First-principles data

formula  symmetry  system  theory  remark  ⁹³Nb NQCC [MHz]
MgO (magnesium oxide)  Fm-3m, cubic  Mg-site Nb, charge +2, spin 1/2, about D4h symmetry, nucleus: Nb with 6 O at 2.00 to 2.09 Å, part of the defect and with the most spin  r2SCAN on HSE06 geometries  not checked against measurements  -28.7